{"compound": "gas-phase reaction W(OiPr)6 + H2O → W(OH)(OiPr)5 + iPrOH", "method": "ωB97M(2)//PBE0-D3(BJ)", "remark": "not checked against measurements", "reaction enthalpy at 298 K [kJ/mol]": 27.1}
{"compound": "vapor-phase H2 addition to MoO2I2 producing MoH(O)(OH)I2", "method": "CCSD(T)//ωB97X-D3(BJ)", "remark": "not checked against measurements", "enthalpy of reaction at 298 K [kJ/mol]": 43.3}
{"compound": "the gas-phase reaction SiH3(NiPr2) + HF → SiH2F(NiPr2) + H2", "method": "CCSD(T)//PBE0-D3(BJ)", "reaction enthalpy at 298 K [kJ/mol]": -146.0}
{"compound": "gas-phase reaction InMe2(NHiPr) → InMe2(NH2) + propene", "method": "r²SCAN-D4//PBE0-D3(BJ)", "remark": "not checked against measurements", "reaction enthalpy at 298 K [kJ/mol]": 66.7}
{"compound": "PtF5 + SiH3F abstraction channel of the gas-phase PtF6 + SiH3 reaction", "method": "ωB97M-V//ωB97X-D3(BJ)", "remark": "this method missed its lab check on transition metals' reaction enthalpies; strong spin-orbit coupling is left out", "enthalpy of reaction at 298 K [kJ/mol]": -460.2, "Gibbs free energy change for the reaction at 100 °C and 1 bar [kJ/mol]": -468.6, "Gibbs free energy change for the reaction at 200 °C and 1 bar [kJ/mol]": -470.4, "Gibbs free energy change for the reaction at 300 °C and 1 bar [kJ/mol]": -472.1, "Gibbs free energy change for the reaction at 400 °C and 1 bar [kJ/mol]": -473.6}
{"compound": "the gas-phase protolysis NbF5 + (CH3)2NNH2 → Nb(CH3N(CH3)NH)F4 + HF", "method": "CCSD(T)//ωB97X-D3(BJ)", "remark": "the same calculation in ωB97M-V missed its lab check on transition metals' reaction enthalpies", "enthalpy of reaction at 298 K [kJ/mol]": -3.6}
{"compound": "reaction of SiH(CH3)3 with N2H4 to form SiH(CH3)2(NHNH2) and CH4 in the gas phase", "method": "CCSD(T)//ωB97X-D3(BJ)", "enthalpy of reaction at 298 K [kJ/mol]": -59.1}
{"compound": "the gas-phase silylation SiH3N(CH3)2 + SiHCl3 → SiH3SiCl3 + HN(CH3)2", "method": "PBE0-D3(BJ)//ωB97X-D3(BJ)", "remark": "not checked against measurements", "enthalpy of reaction at 298 K [kJ/mol]": 32.9}
{"compound": "Al(CH3)2 + SiH3Cl abstraction channel of the gas-phase Al(CH3)2Cl + SiH3 reaction", "method": "r²SCAN-D4//ωB97X-D3(BJ)", "enthalpy of reaction at 298 K [kJ/mol]": 63.0}
{"compound": "gas-phase reaction Al(C2H5)2Cp → Al(C2H5)2 + Cp", "method": "RPBE//PBE0-D3(BJ)", "remark": "not checked against measurements", "reaction enthalpy at 298 K [kJ/mol]": 267.1}
{"compound": "gas-phase reaction Al(N(CH3)2)2Cp → AlCp + CH3N(CH3)N(CH3)CH3", "method": "PBE0-D3(BJ)", "remark": "not checked against measurements", "reaction enthalpy at 298 K [kJ/mol]": 257.4, "ΔS_rxn (298 K, 1 bar) [J/(mol K)]": 143}
{"compound": "gas-phase reaction RuO4 + Si(OOH)(OSiH3)3 → RuO3(OOSi(OSiH3)3)(OH)", "system": "second reactant: a molecular model of a hydroperoxide; surface modeled: silica", "method": "PW6B95-D3(BJ)//ωB97X-D3(BJ)", "remark": "not checked against measurements; a species has a lower, rearranged form", "enthalpy of reaction at 298 K [kJ/mol]": 60.0}
{"compound": "oxidative addition IrH(CO)3(g) + H2O(g) → IrH2(OH)(CO)3(g)", "method": "CCSD(T)//ωB97X-D3(BJ)", "remark": "the same calculation in ωB97M-V missed its lab check on transition metals' reaction enthalpies", "enthalpy of reaction at 298 K [kJ/mol]": 8.3}
{"compound": "gas-phase reaction MoCp2Cl2 → MoCpCl2 + Cp", "method": "rev-vdW-DF2//PBE0-D3(BJ)", "remark": "not checked against measurements", "reaction enthalpy at 298 K [kJ/mol]": 282.7}
{"compound": "the gas-phase reaction CH3CHCCCH2 → CH2CCCH + CH3", "method": "ωB97M(2)//PBE0-D3(BJ)", "remark": "not checked against measurements", "reaction enthalpy at 298 K [kJ/mol]": 354.5}
{"compound": "gas-phase reaction PtCl2(CO)2 → PtCl2(CO) + CO", "method": "RPBE//PBE0-D3(BJ)", "remark": "not checked against measurements", "reaction enthalpy at 298 K [kJ/mol]": 145.6}
{"compound": "gas-phase reaction PEt3 → PHEt2 + C2H4", "method": "ωB97M-V//PBE0-D3(BJ)", "remark": "not checked against measurements", "reaction enthalpy at 298 K [kJ/mol]": 115.5, "Gibbs free energy of reaction at 298 K and 1 bar [kJ/mol]": 67, "Gibbs free energy of reaction at 500 K and 1 bar [kJ/mol]": 32, "Gibbs free energy of reaction at 700 K and 1 bar [kJ/mol]": -1}
{"compound": "oxidative addition PtCl2(CO)(g) + Si2H6(g) → Pt(SiH3)2Cl2(CO)(g)", "method": "CCSD(T)//ωB97X-D3(BJ)", "remark": "the same calculation in ωB97M-V missed its lab check on transition metals' reaction enthalpies; a species has a lower, rearranged form", "enthalpy of reaction at 298 K [kJ/mol]": -175.5}
{"compound": "gas-phase reaction Zr(NEtMe)4 → Zr(NHMe)(NEtMe)3 + C2H4", "method": "PBE0-D3(BJ)", "remark": "not checked against measurements", "reaction enthalpy at 298 K [kJ/mol]": 92.2, "ΔS_rxn at 298 K and 1 bar [J/(mol K)]": 168}
{"compound": "the gas-phase reaction Al(hfac)(CH3)2 → Al(CF2C(O)CHC(CF3)O)(CH3) + CH3F", "system": "hfac: hexafluoroacetylacetonate", "method": "rev-vdW-DF2//PBE0-D3(BJ)", "remark": "not checked against measurements", "reaction enthalpy at 298 K [kJ/mol]": 128.5}
{"compound": "reaction of BCl3 with N2H4 to form BCl2NHNH2 and HCl in the gas phase", "method": "CCSD(T)//ωB97X-D3(BJ)", "enthalpy of reaction at 298 K [kJ/mol]": -63.6}
{"compound": "gas-phase reaction Sc(OEt)3 + H2O → Sc(OH)(OEt)2 + EtOH", "method": "ωB97M-V//PBE0-D3(BJ)", "remark": "not checked against measurements", "reaction enthalpy at 298 K [kJ/mol]": 6.8, "Gibbs free energy of reaction at 298 K and 1 bar [kJ/mol]": 0.0, "Gibbs free energy of reaction at 500 K and 1 bar [kJ/mol]": -7, "Gibbs free energy of reaction at 700 K and 1 bar [kJ/mol]": -15}
{"compound": "the gas-phase ligand exchange Ti(CH3CH(CH3)O)4 + AlH3 → TiH(CH3CH(CH3)O)3 + AlH2(CH3CH(CH3)O)", "method": "PBE0-D3(BJ)//ωB97X-D3(BJ)", "remark": "not checked against measurements", "enthalpy of reaction at 298 K [kJ/mol]": 14.9}
{"compound": "gas-phase reaction HfCpCl3 + cyclo[NHSiH2NHSiH2] → Hf(NHSiH2NHSiH2Cl)CpCl2", "system": "second reactant: a molecular model of a silazane ring of two Si; surface modeled: silicon nitride", "method": "PW6B95-D3(BJ)//ωB97X-D3(BJ)", "remark": "not checked against measurements; the new group bends back onto the metal, which a surface may not allow; a structure keeps a stray imaginary mode", "enthalpy of reaction at 298 K [kJ/mol]": -79.3}
{"compound": "gas-phase reaction GaH2(NiPr2) → GaH3 + iPrN=CMe2", "method": "CCSD(T)//PBE0-D3(BJ)", "remark": "not checked against measurements", "reaction enthalpy at 298 K [kJ/mol]": 124.4}
{"compound": "metathesis reaction BBr3 + Zn(C2H5)2 → BBr2CH2CH3 + Zn(C2H5)Br in the gas phase", "method": "r²SCAN-D4//ωB97X-D3(BJ)", "remark": "not checked against measurements", "enthalpy of reaction at 298 K [kJ/mol]": -136.5}
{"compound": "metathesis reaction NbCl5 + BH3 → NbHCl4 + BH2Cl in the gas phase", "method": "PBE0-D3(BJ)//ωB97X-D3(BJ)", "remark": "not checked against measurements", "enthalpy of reaction at 298 K [kJ/mol]": 0.2}
{"compound": "gas-phase reaction S(OMe)2 → SH(OMe) + HCHO", "method": "ωB97M-V//PBE0-D3(BJ)", "remark": "not checked against measurements", "reaction enthalpy at 298 K [kJ/mol]": 41.5, "Gibbs free energy of reaction at 298 K and 1 bar [kJ/mol]": -7, "Gibbs free energy of reaction at 500 K and 1 bar [kJ/mol]": -41, "Gibbs free energy of reaction at 700 K and 1 bar [kJ/mol]": -75}
{"compound": "gas-phase reaction Al(CH3)3 + cyclo[NHSiH2NHSiH2] → Al(NHSiH2NHSiH2CH3)(CH3)2", "system": "second reactant: a molecular model of a silazane ring of two Si; surface modeled: silicon nitride", "method": "r²SCAN-D4//ωB97X-D3(BJ)", "remark": "not checked against measurements; the new group bends back onto the metal, which a surface may not allow; a structure keeps a stray imaginary mode", "enthalpy of reaction at 298 K [kJ/mol]": -169.4}
{"compound": "the gas-phase reaction Si(CH3)3(OC(CH3)(CHC(CH3)(O))) → Si(CH3)3(OH) + CH3C(O)CHCCH2", "method": "PBE0-D3(BJ)", "remark": "not checked against measurements", "reaction enthalpy at 298 K [kJ/mol]": 137.8, "ΔS_rxn (298 K, 1 bar) [J/(mol K)]": 188}
{"compound": "gas-phase reaction Zn(OtBu)2 + H2O → Zn(OH)(OtBu) + tBuOH", "method": "r²SCAN-D4//PBE0-D3(BJ)", "remark": "not checked against measurements", "reaction enthalpy at 298 K [kJ/mol]": 2.4}
{"compound": "the gas-phase reaction HfCp2Cl2 + SiH3OSiOSiH3 → Hf(SiCl(OSiH3)2)Cp2Cl", "system": "second reactant: a molecular model of a twofold Si, which is a silylene; surface modeled: silica", "method": "ωB97M-V//ωB97X-D3(BJ)", "remark": "not checked against measurements", "enthalpy of reaction at 298 K [kJ/mol]": -101.0, "Gibbs free energy change for the reaction at 100 °C and 1 bar [kJ/mol]": -26.9, "Gibbs free energy change for the reaction at 200 °C and 1 bar [kJ/mol]": -5.8, "Gibbs free energy change for the reaction at 300 °C and 1 bar [kJ/mol]": 15.5, "Gibbs free energy change for the reaction at 400 °C and 1 bar [kJ/mol]": 36.7}